Simulation summary

Cs3RbClI3 (No. 166), -1% biaxial strain in the (10-10) plane by HSE06@PBE -> calculated direct gap E_g,dir 4.710 eV
YAlN2 (No. 141) by LDA -> calculated direct gap E_g,dir 0.994 eV